Simulation summary

An O atom (bonded to 1 In, 1 Ga and 1 Zn at 1.84 to 2.05 Å) in amorphous In-Ga-Zn oxide (In:Ga:Zn = 5:1:6) (defect-free, quenched sample 3) was studied in r²SCAN with semicore states (remark: such values missed their lab check; a learned potential made the glass), where its C_Q(¹⁷O) equals 4.67 MHz.
An O atom (bonded to 2 In and 1 Zn; 3.77 Å from the defect) at an O vacancy (charge +2; the missing O was bonded to 3 In and 1 Ga; nearest metals Ga at 2.1 Å, In at 2.4 Å, In at 2.4 Å, In at 2.6 Å and In at 3.1 Å) in low-density amorphous InGaZnO₄ (5.53 g/cm³) was studied in DFT-r2SCAN (remark: such values missed their lab check; a learned potential made the glass), where its C_Q(¹⁷O) equals 4.49 MHz and its quadrupolar asymmetry parameter ηQ equals 0.69.
An O atom (neighbours Ga at 1.79 Å (which has 4 O), Ga at 1.79 Å (4 O), Zn at 2.39 Å (5 O); 2.58 Å from the defect) at an O vacancy holding one H (charge +1; as H on metal; the missing O was bonded to 1 Ga and 3 Zn; nearest metals Zn at 1.8 Å, Zn at 1.9 Å, Zn at 2.3 Å, Ga at 2.8 Å and Zn at 3.3 Å) in amorphous In-Ga-Zn-O (In:Ga:Zn = 1:3:6) was studied in HSE06 on r²SCAN geometries (remark: such values missed their lab check; a learned potential made the glass), where its C_Q(¹⁷O) equals -4.25 MHz and its quadrupolar asymmetry parameter ηQ equals 0.75.
An O atom (bonded to 3 In; to 4 In without the defect; 2.96 Å from the defect) at interstitial H (charge -1; as H on metal; nearest metals In at 1.7 Å, In at 2.1 Å, Zn at 2.5 Å, In at 3.2 Å and In at 3.4 Å) in amorphous In-Ga-Zn-O (In:Ga:Zn = 2:1:1) was studied in HSE06 on r²SCAN geometries (remark: such values missed their lab check; a learned potential made the glass; usually not the lowest form at this charge; includes a lasting rearrangement of the glass), where its C_Q(¹⁷O) equals 6.23 MHz.
Within DFT-r2SCAN, an O atom (bonded to 1 In and 3 Zn; 3.47 Å from the defect) at interstitial H (charge +1; as a hydroxyl; nearest metals Zn at 2.4 Å, Zn at 2.6 Å, Zn at 2.6 Å, Zn at 2.6 Å and Zn at 2.7 Å) in amorphous ternary oxide containing indium and zinc in a mole ratio of 1 to 2 (remark: such values missed their lab check; a learned potential made the glass; the structure isn't a minimum in HSE06) is found to have a C_Q(¹⁷O) of -1.27 MHz and a quadrupolar asymmetry parameter ηQ of 0.42.
An O atom (bonded to 1 In and 2 Ga; 2.84 Å from the defect) at an O vacancy (charge 0; the missing O was bonded to 1 In, 1 Ga and 1 Zn; nearest metals Ga at 1.4 Å, Zn at 2.0 Å, In at 2.0 Å, In at 3.3 Å and Zn at 3.4 Å) in amorphous In-Ga-Zn-O (In:Ga:Zn = 2:3:1) was studied in LAK on r²SCAN geometries (remark: such values missed their lab check; a learned potential made the glass), where its C_Q(¹⁷O) equals 6.14 MHz.
An O atom (bonded to 3 In and 1 Zn; 3.04 Å from the defect) at interstitial H (charge -1; as H on metal; nearest metals In at 1.9 Å, In at 2.0 Å, Ga at 2.6 Å, Ga at 3.1 Å and In at 3.1 Å) in amorphous In-Ga-Zn oxide (In:Ga:Zn = 2:2:1) was studied in LAK on r²SCAN geometries (remark: such values missed their lab check; a learned potential made the glass; usually not the lowest form at this charge), where its C_Q(¹⁷O) equals 1.92 MHz.
An O atom (bonded to 2 Ga and 1 Zn; 2.91 Å from the defect) at interstitial H (charge -1; as a hydroxyl; nearest metals Zn at 2.5 Å, Zn at 2.5 Å, In at 2.6 Å, In at 2.9 Å and In at 3.0 Å) in amorphous In-Ga-Zn-O (In:Ga:Zn = 4:2:3) was studied in LAK on r²SCAN geometries (remark: such values missed their lab check; a learned potential made the glass; it may ionize in a larger cell; metals trap two of the electrons, and in HSE06 such forms are almost never as stable as charge +1), where its C_Q(¹⁷O) equals 5.17 MHz.
An O atom (bonded to 2 In and 1 Ga; 2.81 Å from the defect) at an O vacancy (charge 0; the missing O was bonded to 2 In and 2 Ga; nearest metals Ga at 1.5 Å, Ga at 1.7 Å, In at 2.3 Å, In at 2.4 Å and Ga at 3.4 Å) in amorphous In-Ga-Zn-O (In:Ga:Zn = 4:1:1) was studied in HSE06 on r²SCAN geometries (remark: such values missed their lab check; a learned potential made the glass; the structure isn't a minimum in HSE06), where its C_Q(¹⁷O) equals 4.42 MHz.
Within LAK on r²SCAN geometries, an O atom (bonded to 2 In, 1 Ga and 1 Zn; 2.86 Å from the defect) at an O vacancy holding one H (charge +1; as H on metal; the missing O was bonded to 2 In and 1 Zn; nearest metals In at 1.9 Å, Zn at 2.3 Å, In at 2.6 Å, Ga at 2.9 Å and Ga at 3.3 Å) in amorphous In-Ga-Zn oxide (In:Ga:Zn = 3:2:1) (remark: such values missed their lab check; a learned potential made the glass; includes a lasting rearrangement of the glass) is found to have a C_Q(¹⁷O) of 1.61 MHz.
Within LAK on r²SCAN geometries, an O atom (bonded to 4 In and 1 Ga; 3.07 Å from the defect) at an O vacancy (charge 0; the missing O was bonded to 4 In; nearest metals In at 1.9 Å, In at 2.1 Å, In at 2.2 Å, In at 2.6 Å and In at 3.6 Å) in amorphous ternary oxide containing indium and gallium in a mole ratio of 2 to 1 (remark: such values missed their lab check; a learned potential made the glass; it may ionize in a larger cell) is found to have a C_Q(¹⁷O) of 0.81 MHz.
An O atom (bonded to 2 In and 1 Ga at 1.93 to 2.21 Å) in amorphous In-Ga-Zn-O (In:Ga:Zn = 1:2:1) (melt-quench model no. 1, without defects) was studied in HSE06 on r²SCAN geometries (remark: such values missed their lab check; a learned potential made the glass; the sign means little, as η is near 1), where its C_Q(¹⁷O) equals -3.48 MHz.
Within LAK on r²SCAN geometries, an O atom (neighbours Zn at 2.03 Å (which has 3 O), In at 2.11 Å (4 O), In at 2.19 Å (6 O), In at 2.25 Å (6 O); 2.56 Å from the defect) at interstitial H (charge -1; as H on metal; nearest metals Zn at 1.7 Å, In at 2.0 Å, Zn at 2.5 Å, Ga at 3.1 Å and Zn at 3.1 Å) in amorphous In-Ga-Zn-O (In:Ga:Zn = 1:1:2) (remark: such values missed their lab check; a learned potential made the glass; usually not the lowest form at this charge) is found to have a C_Q(¹⁷O) of 1.64 MHz and a quadrupolar asymmetry parameter ηQ of 0.40.
An O atom (bonded to 2 In, 1 Ga and 1 Zn; 3.21 Å from the defect) at interstitial H (charge -1; as H on metal; nearest metals In at 1.9 Å, In at 2.0 Å, Zn at 3.1 Å, Zn at 3.3 Å and Zn at 3.5 Å) in amorphous In-Ga-Zn-O (In:Ga:Zn = 2:1:2) was studied in DFT-r2SCAN (remark: such values missed their lab check; a learned potential made the glass; usually not the lowest form at this charge; includes a lasting rearrangement of the glass), where its C_Q(¹⁷O) equals -1.78 MHz and its quadrupolar asymmetry parameter ηQ equals 0.61.
An O atom (bonded to 1 In and 3 Ga at 1.90 to 2.16 Å) in amorphous ternary oxide containing indium and gallium in a mole ratio of 1 to 1 (melt-quench model no. 3, without defects) was studied in r²SCAN with semicore states (remark: such values missed their lab check; a learned potential made the glass), where its C_Q(¹⁷O) equals 2.05 MHz.
An O atom (bonded to 1 In and 3 Zn at 1.91 to 2.20 Å) in amorphous In-Ga-Zn-O (In:Ga:Zn = 2:1:3) (melt-quench model no. 2, without defects) was studied in LAK on r²SCAN geometries (remark: such values missed their lab check; a learned potential made the glass), where its C_Q(¹⁷O) equals 3.09 MHz.